Calculated properties

Formula	Space group	Functional	Remark	E_onset (direct absorption, α = 1/μm) [eV]	Theoretical E_onset − E_g [eV]	E_onset (direct absorption, α = 10/μm) [eV]	Optical absorption coefficient for vertical transitions at a wavelength of 589 nm [per μm]	Ideal solar conversion efficiency of a 0.5 micron thick PV cell without phonon-assisted absorption [%]
RaMnF4	Cmc21	r2SCAN+U shifted to the HSE06 gap	-	6.57	1.59	7.48	0.00	0.0
Gd(SO3)F	P21/m, No. 11	r2SCAN shifted to the HSE06 gap	-	6.37	0.11	7.90	0.00	0.0
K2PbUCl8 (potassium lead uranium chloride)	P2/m, No. 10	r2SCAN+U shifted to the HSE06 gap	-	3.78	0.95	5.19	0.00	0.6
La2YSbO7	Imma, No. 74	r2SCAN shifted to the HSE06 gap	-	4.99	0.46	5.78	0.00	0.0
C14H9ClF2O2S	P-1	r2SCAN+rVV10 shifted to the HSE06 gap	-	4.55	0.21	4.70	0.00	0.0
Tl2POF5	I4mm	r2SCAN+rVV10 shifted to the HSE06 gap	-	4.63	0.01	5.76	0.00	0.0
GaVO3 (gallium vanadium oxide)	Cmcm, No. 63	r2SCAN+U shifted to the HSE06 gap	-	3.84	0.34	5.18	0.00	0.2
C8H16Cl2S2Se	C2/c, No. 15	r2SCAN+rVV10 shifted to the HSE06 gap	-	3.57	0.22	3.87	0.00	1.0
K2[B(OH)3](C2O4)	Pnma, No. 62	r2SCAN+rVV10 shifted to the HSE06 gap	-	6.48	1.17	6.59	0.00	0.0
NaPuSiS4	P-1, No. 2	r2SCAN shifted to the HSE06 gap	-	2.90	0.03	4.50	0.00	5.5
Nd2ONCl	P3m1, No. 156	r2SCAN shifted to the HSE06 gap	4f levels left out	3.71	0.23	4.20	0.00	0.6
orthorhombic praseodymium orthochromite	-	r2SCAN+U shifted to the HSE06 gap	4f levels left out	4.67	0.27	5.25	0.00	0.0
C2H10Cl4CuN2	P21/c, No. 14	r2SCAN+rVV10 shifted to the HSE06 gap	-	2.95	0.21	3.01	0.00	5.3
K2BaThO4 (potassium barium thorium oxide)	P2/m, No. 10	r2SCAN shifted to the HSE06 gap	-	4.85	0.40	5.49	0.00	0.0
C12H16ClN5O2S	P-1, No. 2	r2SCAN+rVV10 shifted to the HSE06 gap	-	3.64	0.02	3.64	0.00	0.5
Cs2Th(NO3)6	P21/c, No. 14	r2SCAN shifted to the HSE06 gap	-	5.87	0.06	6.04	0.00	0.0
C4H2Cl2N4O3	P21/c, No. 14	r2SCAN+rVV10 shifted to the HSE06 gap	-	4.34	0.01	4.36	0.00	0.0
Ca3In2NpN6 (calcium indium neptunium nitride)	C2/m, No. 12	r2SCAN shifted to the HSE06 gap	-	2.80	0.07	2.87	0.00	6.9
NaLa(SeO4)2	P-1, No. 2	r2SCAN shifted to the HSE06 gap	-	6.41	0.55	6.91	0.00	0.0
Na2Sr3PbO6 (sodium strontium lead oxide)	C2/m, No. 12	r2SCAN shifted to the HSE06 gap	-	3.03	0.15	3.46	0.00	4.0
calcium selenate (CaSeO4)	P21/c, No. 14	r2SCAN shifted to the HSE06 gap	-	6.35	0.32	6.98	0.00	0.0
GaIF	P-1, No. 2	r2SCAN+rVV10 shifted to the HSE06 gap	-	3.72	0.59	4.17	0.00	0.9
C4H12N2O8SeU	C2/m, No. 12	r2SCAN shifted to the HSE06 gap with spin–orbit coupling	-	4.19	0.11	4.62	0.00	0.0
K3Mn2SnCl9 (potassium manganese tin chloride)	P-3m1, No. 164	r2SCAN+U+rVV10 shifted to the HSE06 gap	-	4.00	0.13	4.11	0.00	0.0